Formula  Space group  System  Theory  Remark  Result
NbN (niobium nitride)  Fm-3m, cubic  in biaxial tension in (100), equal strains in the plane, free along its normal  RPBE  not checked against measurements; in r2SCAN the structure is unstable, or nearly so, even before it's strained; earlier instabilities weren't tested  ideal biaxial tensile strength σid (first peak in true stress) 34.2 GPa; biaxial engineering strain at peak stress 14 %
CdTe (cadmium telluride)  F-43m, cubic  in biaxial tension in (110), equal strains in the plane, free along its normal  RPBE  not checked against measurements; in r2SCAN an instability sets in before the peak  ideal biaxial tensile strength σid (first peak in true stress) 4.40 GPa; biaxial engineering strain at peak stress 14 %
intermetallic Al3Sc  Pm-3m, cubic  L12 structure, in biaxial tension in (111), equal strains in the plane, free along its normal  r²SCAN  not checked against measurements; in r2SCAN an instability sets in before the peak  ideal biaxial tensile strength σid (first peak in true stress) 14.4 GPa; biaxial engineering strain at peak stress 20 %; ideal biaxial strength normalised to the biaxial modulus (σ_max/M) 0.061